DFT results

Within LAK on r²SCAN geometries, an O atom (bonded to 3 Ga at 1.84 to 1.88 Å) in amorphous In-Ga-Zn oxide (In:Ga:Zn = 3:2:1) (defect-free, quenched sample 6) (remark: such values missed their lab check; a learned potential made the glass) is found to have an electric quadrupole coupling constant C_Q of the O-17 nucleus of 5.90 MHz. monoclinic (P21/c) HfO2 with Al on 3.12% of the cation sites, Y on 3.12% of the cation sites and compensating vacancies on 1.56% of the O sites (stress-free, one quasi-random Hf30AlYO63 cell) was studied in r²SCAN+rVV10 (remark: not checked against measurements), where its K_VRH equals 192 GPa and its G_H equals 102 GPa. a N2 molecule at an interstitial site in amorphous InGaZnO with an In:Ga:Zn ratio of 1:1:4 (located by a void, where at net charge 0 it sits as N2 in molecular form, one N free of metal bonds and the other forming a 2.46 Å Zn–N bond, electron chemical potential at the CBM, referred to gaseous N2) was studied in DD-PBE0 (remark: a learned potential made the glass; not checked against measurements; without dispersion; one site in one model; includes a lasting rearrangement of the glass), where its E_form, charge state 0 equals 1.48 eV. An O atom (bonded to 2 Ga and 1 Zn; 2.93 Å from the defect) at an O vacancy holding one H (charge +1; as H on metal; the missing O was bonded to 1 In, 1 Ga and 2 Zn; nearest metals Ga at 1.8 Å, Zn at 2.2 Å, In at 2.5 Å, Zn at 2.9 Å and Ga at 3.2 Å) in a-InGaZnO (In:Ga:Zn = 1:1:2) was studied in r2SCAN (remark: not checked against measurements; a learned potential made the glass; without the cell's charged background, about 0.2 eV higher per unit of positive charge; with the core hole its sign may differ), where its O 1s binding energy shift in the initial-state approximation, relative to the O mean in the pristine film equals 0.05 eV and its initial-state contribution to the O 1s binding energy shift, referenced to the same atom with no defect present equals -0.01 eV. Within rev-vdW-DF2, θ-CuAl2(101) (Al/Cu termination) with a CH3CH(CH2)CH3 adlayer (periodic surface cell of 1.41 square nanometres) (remark: not checked against measurements) is found to have an average formation energy per adsorbate at a coverage of 0.7 nm⁻², relative to gas-phase CH4 and H2 of 2.02 eV, an average formation energy per adsorbate at a coverage of 1.4 nm⁻², relative to gas-phase CH4 and H2 of 2.01 eV, an average formation energy per adsorbate at a coverage of 2.1 nm⁻², relative to gas-phase CH4 and H2 of 1.99 eV, an average formation energy per adsorbate at a coverage of 2.8 nm⁻², relative to gas-phase CH4 and H2 of 1.98 eV, an average formation energy per adsorbate at a coverage of 3.6 nm⁻², relative to gas-phase CH4 and H2 of 1.98 eV and an average formation energy per adsorbate at a coverage of 4.3 nm⁻², relative to gas-phase CH4 and H2 of 1.99 eV. H interstitial in 3:1:2 (In:W:Zn) amorphous In-W-Zn oxide (155-atom model no. 2) was studied in HISS + transition-state theory with r²SCAN prefactors (remark: a learned potential made the glass; the activation energy is too high, to judge by measurements on In-Ga-Zn oxides), where its log₁₀(D / cm² s⁻¹) at 100 °C for E_F = E_CBM, including trapping at q = -1 equals -33.2, its log₁₀(D / cm² s⁻¹) at 200 °C for E_F = E_CBM, including trapping at q = -1 equals -26.3, its log₁₀(D / cm² s⁻¹) at 300 °C for E_F = E_CBM, including trapping at q = -1 equals -21.8 and its log₁₀(D / cm² s⁻¹) at 400 °C for E_F = E_CBM, including trapping at q = -1 equals -18.6. Within PBE0-D3(BJ)//ωB97X-D3(BJ), the gas-phase dissociative electron attachment e⁻ + Te(NH2)(OtBu) → Te(NH2) + OtBu⁻ (remark: not checked against measurements) is found to have a 0 K thermochemical limit for the reaction of 0.60 eV. Within r²SCAN ΔSCF, a Cl–Mg defect pair (Cl_O–Mg_Ga) in monoclinic Ga2O3 (charge 0, on the Ga site with 6 O at 1.94 to 2.07 Å and the O site with 3 Ga at 1.84 to 1.94 Å, atom: Mg with 5 O at 1.96 to 2.14 Å and 1 Cl at 2.40 Å, part of the defect) (remark: such values missed their lab check, which had only other elements; the frozen core may make Mg's shifts 10 to 20% too large) is found to have a Mg 2p core-level shift with respect to Mg_Ga in the -1 charge state of 0.66 eV, a Mg 2p BE shift due to initial-state effects, relative to the Mg-on-Ga defect at q = -1 of 0.73 eV and a Mg 2p XPS shift due to final-state effects (referenced to magnesium substituting for gallium in the -1 charge state) of -0.07 eV. Within r²SCAN+rVV10, a single magnesium atom on the (0001) face of hafnium (remark: this method missed its lab check on metal adatoms; the slab's magnetism may be an artefact) is found to have an adatom binding energy relative to the free atom (negative = bound) of -2.235 eV. Within LC-ωPBE, a Ge dangling bond (backed by three Si) near the interface of SiO2 on relaxed Si0.75Ge0.25(001) (0.5 Å into the Si0.75Ge0.25 from interface 2, total charge 0, reaction: Ge• + HCl → Ge-Cl + H) (remark: one path at one site in one model; the released atom ends up bonded, not free; not checked against measurements) is found to have a ΔE_IS vs. DB⁰ + HCl(g) of 0.19 eV, an energy at the top of the minimum-energy path relative to the unreacted neutral dangling bond and isolated HCl of 1.38 eV and a relative energy of the final state (zero: separated neutral dangling bond and HCl gas molecule) of 0.43 eV. a free-standing (0001) film of 7 cation layers cut from wurtzite (P63mc) AlN (2×2 cell, with 3 × (OH⁻ added on the positive face and H⁺ added on the negative face), doped with 1 La for Al per 33 Å² cell, dopants in the outermost cation layer at the polarization's negative face) was studied in r²SCAN+rVV10 (remark: not checked against measurements; includes a lasting rearrangement of the host; sensitive to the arrangement of H), where its ΔE_vac(doped) − ΔE_vac(undoped) with ΔE_vac taken as positive minus negative polar face equals 1.87 eV. a shorted capacitor of polar (Pca21) Hf0.5Zr0.5O2 (001) between O-ended RuO2(100) electrodes (8 cation planes thick, ordered alloy, rutile RuO2 strained to fit the film, abrupt single-domain model, polarization counted from cubic fluorite, with 1/2 O removed and 1/2 F added for each outermost cation at its top interface, polarized toward the top interface) was studied in LDA on r²SCAN+rVV10 geometries (remark: the same calculation in HSE06 missed its lab check; an electrode reconstructed), where its φ_Bn at the interface where P points from the electrode into the film equals 3.07 eV, its electron barrier height for polarization directed toward the interface equals 1.82 eV, its hole barrier height for polarization directed away from the interface equals 0.91 eV and its p-type SBH (polarization into the interface) equals 2.16 eV.